{"compound": "CaMgSbI", "system": "two-dimensional crystal", "method": "sX-LDA", "theoretical width of the largest electronic gap close to EF [eV]": 1.826, "theoretical energy gap between occupied and unoccupied states [eV]": 1.826}